Computed values

ordered TiGe₀.₅Si₁.₅ (C222), +3.6% shear strain between [010] and [001]
functional: r2SCAN meta-GGA
near-Fermi-level density of states (DOS, window half-width ≈ 0.4 eV): 0.340 states/eV per atom
strain energy per atom: 4.964 meV/atom
τ_shear: 3.010 GPa

NbWTa₂Se₈ (P3m1), at 6 GPa
functional: revPBE
remark: doubtful
near-Fermi-level density of states (DOS, window half-width ≈ 0.4 eV): 0.519 states/eV per atom